{"compound": "K2CeSc2Se6", "space_group": "No. 12", "method": "r2SCAN+rVV10", "elastic constant (C11) [GPa]": 75.9, "elastic constant (C12) [GPa]": 24.4, "elastic constant (C13) [GPa]": 17.0, "elastic constant (C22) [GPa]": 77.1, "elastic constant (C23) [GPa]": 18.5, "elastic constant (C33) [GPa]": 48.6}
{"compound": "RbNa2Fe3(P2O7)2Cl", "space_group": "C2/c", "method": "r2SCAN+U", "elastic constant (C44) [GPa]": 39.1, "elastic constant (C55) [GPa]": 51.7, "elastic constant (C66) [GPa]": 29.2, "elastic constant (C15) [GPa]": -23.3, "elastic constant (C25) [GPa]": -8.9, "elastic constant (C35) [GPa]": -15.6}
{"compound": "Sr2ZnO3", "space_group": "No. 62", "method": "r²SCAN", "elastic constant (C11) [GPa]": 162, "elastic constant (C12) [GPa]": 69.4, "elastic constant (C13) [GPa]": 69.1, "elastic constant (C22) [GPa]": 180, "elastic constant (C23) [GPa]": 54.3, "elastic constant (C33) [GPa]": 144}
{"compound": "InAlF6", "space_group": "No. 163", "method": "r²SCAN", "elastic constant (C11) [GPa]": 77.9, "elastic constant (C12) [GPa]": 14.0, "elastic constant (C13) [GPa]": 33.2, "elastic constant (C33) [GPa]": 129, "elastic constant (C44) [GPa]": 63.2, "elastic constant (C15) [GPa]": -15.3}
{"compound": "CuTi(PO4)2", "space_group": "No. 11", "method": "r²SCAN", "elastic constant (C46) [GPa]": 15.4}
{"compound": "InCrS2", "space_group": "No. 8", "method": "r²SCAN", "elastic constant (C44) [GPa]": 36.5, "elastic constant (C55) [GPa]": 13.6, "elastic constant (C66) [GPa]": 8.0, "elastic constant (C15) [GPa]": 0.4, "elastic constant (C25) [GPa]": 2.2, "elastic constant (C35) [GPa]": -2.4}
{"compound": "LuPt2Si", "space_group": "No. 62", "method": "r²SCAN", "elastic constant (C11) [GPa]": 257, "elastic constant (C12) [GPa]": 139, "elastic constant (C13) [GPa]": 120, "elastic constant (C22) [GPa]": 365, "elastic constant (C23) [GPa]": 112, "elastic constant (C33) [GPa]": 211}
{"compound": "tetragonal rubidium hexabromotellurate", "method": "r2SCAN+rVV10", "elastic constant (C16) [GPa]": -1.5}
{"compound": "BiGa2RuO8", "space_group": "No. 65", "method": "r²SCAN", "elastic constant (C11) [GPa]": 450, "elastic constant (C12) [GPa]": 39.0, "elastic constant (C13) [GPa]": 98.3, "elastic constant (C22) [GPa]": 336, "elastic constant (C23) [GPa]": 189, "elastic constant (C33) [GPa]": 416}
{"compound": "La2TaRh3As4", "space_group": "No. 115", "method": "r²SCAN", "elastic constant (C11) [GPa]": 194, "elastic constant (C12) [GPa]": 98.4, "elastic constant (C13) [GPa]": 110, "elastic constant (C33) [GPa]": 192, "elastic constant (C44) [GPa]": 38.0, "elastic constant (C66) [GPa]": 31.3}
{"compound": "YBi2O4Br", "space_group": "P4/mmm", "method": "r²SCAN", "elastic constant (C11) [GPa]": 173, "elastic constant (C12) [GPa]": 92.0, "elastic constant (C13) [GPa]": 32.4, "elastic constant (C33) [GPa]": 83.9, "elastic constant (C44) [GPa]": 26.7, "elastic constant (C66) [GPa]": 88.3}
{"compound": "HfTi2Pd2", "space_group": "No. 139", "method": "r²SCAN", "elastic constant (C11) [GPa]": 185, "elastic constant (C12) [GPa]": 109, "elastic constant (C13) [GPa]": 138, "elastic constant (C33) [GPa]": 216, "elastic constant (C44) [GPa]": 71.9, "elastic constant (C66) [GPa]": 50.9}
{"compound": "ErPd2Ge", "space_group": "No. 62", "method": "r²SCAN", "elastic constant (C44) [GPa]": 42.4, "elastic constant (C55) [GPa]": 54.5, "elastic constant (C66) [GPa]": 55.8}
{"compound": "TaV5C4", "space_group": "No. 12", "method": "r²SCAN", "elastic constant (C11) [GPa]": 475, "elastic constant (C12) [GPa]": 117, "elastic constant (C13) [GPa]": 138, "elastic constant (C22) [GPa]": 503, "elastic constant (C23) [GPa]": 157, "elastic constant (C33) [GPa]": 410}
{"compound": "MnP2O6", "space_group": "C2/c", "method": "r2SCAN+U", "elastic constant (C44) [GPa]": 52.6, "elastic constant (C55) [GPa]": 29.8, "elastic constant (C66) [GPa]": 30.4, "elastic constant (C15) [GPa]": 3.3, "elastic constant (C25) [GPa]": -5.5, "elastic constant (C35) [GPa]": -1.3}
{"compound": "C20H12Ag2O4", "space_group": "C2/c", "method": "r2SCAN+rVV10", "elastic constant (C44) [GPa]": 13.5, "elastic constant (C55) [GPa]": 7.0, "elastic constant (C66) [GPa]": 2.2, "elastic constant (C15) [GPa]": 0.6, "elastic constant (C25) [GPa]": 0.3, "elastic constant (C35) [GPa]": -0.1}
{"compound": "Ag2CdSnSe2S2", "space_group": "C2", "method": "r2SCAN+rVV10", "elastic constant (C11) [GPa]": 70.5, "elastic constant (C12) [GPa]": 49.0, "elastic constant (C13) [GPa]": 45.0, "elastic constant (C22) [GPa]": 61.7, "elastic constant (C23) [GPa]": 51.4, "elastic constant (C33) [GPa]": 71.4}
{"compound": "TaCo5", "space_group": "Cmmm", "method": "r²SCAN", "elastic constant (C11) [GPa]": 313, "elastic constant (C12) [GPa]": 176, "elastic constant (C13) [GPa]": 214, "elastic constant (C22) [GPa]": 312, "elastic constant (C23) [GPa]": 174, "elastic constant (C33) [GPa]": 304}
{"compound": "Ag3PdF7", "space_group": "No. 8", "method": "r²SCAN", "elastic constant (C44) [GPa]": 13.1, "elastic constant (C55) [GPa]": 19.2, "elastic constant (C66) [GPa]": 16.0, "elastic constant (C15) [GPa]": 15.3, "elastic constant (C25) [GPa]": -4.6, "elastic constant (C35) [GPa]": 4.3}
{"compound": "Sr4Cu", "space_group": "No. 221", "method": "r²SCAN", "elastic constant (C11) [GPa]": 22.8, "elastic constant (C12) [GPa]": 14.1, "elastic constant (C44) [GPa]": 10.3}
{"compound": "Y2ScRu2", "space_group": "Immm", "method": "r²SCAN", "elastic constant (C11) [GPa]": 138, "elastic constant (C12) [GPa]": 91.2, "elastic constant (C13) [GPa]": 71.2, "elastic constant (C22) [GPa]": 180, "elastic constant (C23) [GPa]": 65.7, "elastic constant (C33) [GPa]": 115}
{"compound": "CaSi2B2O8", "space_group": "P-1", "method": "r²SCAN", "elastic constant (C44) [GPa]": 126, "elastic constant (C55) [GPa]": 127, "elastic constant (C66) [GPa]": 167, "elastic constant (C14) [GPa]": -28.6, "elastic constant (C15) [GPa]": -29.1, "elastic constant (C16) [GPa]": 18.2}
{"compound": "YTiF7", "space_group": "No. 14", "method": "r²SCAN", "elastic constant (C46) [GPa]": -21.4}
{"compound": "Ni5Sn", "space_group": "Cmmm", "method": "r²SCAN", "elastic constant (C11) [GPa]": 265, "elastic constant (C12) [GPa]": 153, "elastic constant (C13) [GPa]": 150, "elastic constant (C22) [GPa]": 242, "elastic constant (C23) [GPa]": 162, "elastic constant (C33) [GPa]": 257}
{"compound": "EuPdTl2", "space_group": "Cmcm", "method": "r²SCAN", "elastic constant (C44) [GPa]": 19.3, "elastic constant (C55) [GPa]": 40.9, "elastic constant (C66) [GPa]": 12.2}
{"compound": "YCrS3", "space_group": "No. 62", "method": "r²SCAN", "elastic constant (C11) [GPa]": 180, "elastic constant (C12) [GPa]": 61.0, "elastic constant (C13) [GPa]": 73.6, "elastic constant (C22) [GPa]": 157, "elastic constant (C23) [GPa]": 47.7, "elastic constant (C33) [GPa]": 130}
{"compound": "Ca2AgZn", "space_group": "No. 11", "method": "r²SCAN", "elastic constant (C44) [GPa]": 23.0, "elastic constant (C55) [GPa]": 12.4, "elastic constant (C66) [GPa]": 19.1, "elastic constant (C15) [GPa]": -0.6, "elastic constant (C25) [GPa]": -1.3, "elastic constant (C35) [GPa]": 4.3}
{"compound": "Ba8MgAu2", "space_group": "No. 12", "method": "r²SCAN", "remark": "elastically unstable", "elastic constant (C11) [GPa]": 21.4, "elastic constant (C12) [GPa]": 11.0, "elastic constant (C13) [GPa]": 11.0, "elastic constant (C22) [GPa]": 27.0, "elastic constant (C23) [GPa]": 10.6, "elastic constant (C33) [GPa]": 21.7}
{"compound": "C2H5NaO6P2Zn", "space_group": "No. 14", "method": "r2SCAN+rVV10", "elastic constant (C44) [GPa]": 21.7, "elastic constant (C55) [GPa]": 25.0, "elastic constant (C66) [GPa]": 22.4, "elastic constant (C15) [GPa]": 7.8, "elastic constant (C25) [GPa]": 5.1, "elastic constant (C35) [GPa]": 5.7}
{"compound": "Nb2PdSe6", "space_group": "No. 12", "method": "r2SCAN+rVV10", "elastic constant (C44) [GPa]": 20.7, "elastic constant (C55) [GPa]": 15.0, "elastic constant (C66) [GPa]": 10.3, "elastic constant (C15) [GPa]": 4.1, "elastic constant (C25) [GPa]": 2.0, "elastic constant (C35) [GPa]": 12.5}
{"compound": "Y2Se2S", "space_group": "No. 63", "method": "r²SCAN", "elastic constant (C44) [GPa]": 28.3, "elastic constant (C55) [GPa]": 22.5, "elastic constant (C66) [GPa]": 50.7}
{"compound": "Mg3In12Sn", "space_group": "No. 123", "method": "r²SCAN", "elastic constant (C11) [GPa]": 53.5, "elastic constant (C12) [GPa]": 39.1, "elastic constant (C13) [GPa]": 42.1, "elastic constant (C33) [GPa]": 49.1, "elastic constant (C44) [GPa]": 6.5, "elastic constant (C66) [GPa]": 10.3}